DFT results

r2SCAN with spin–orbit coupling run on CuGaSeS (Cc), holes (remark: The undoped crystal's own electrons and holes change the coefficient by 10 μV/K or more up to 10¹⁸ per cm³ at 900 K, and the second set's often at heavier doping and lower temperature too. Those values hang on the gap, and on giving electrons and holes the same relaxation time. r2SCAN usually makes a gap too narrow. HSE06 gives these bands a gap of 1.72 eV) finished: S at carrier concentration 1e+18 cm⁻³ and T = 300 K = 475 μV K⁻¹, S at carrier concentration 1e+19 cm⁻³ and T = 300 K = 284 μV K⁻¹, S at carrier concentration 1e+20 cm⁻³ and T = 300 K = 136 μV K⁻¹, S at carrier concentration 1e+21 cm⁻³ and T = 300 K = 72 μV K⁻¹
HSE06 with spin–orbit coupling run on Mg(BF4)2 (magnesium tetrafluoroborate) (C2/m), conduction electrons finished: S at carrier concentration 1e+18 cm⁻³ and T = 300 K = -434 μV K⁻¹, S at carrier concentration 1e+19 cm⁻³ and T = 300 K = -241 μV K⁻¹, S at carrier concentration 1e+20 cm⁻³ and T = 300 K = -84 μV K⁻¹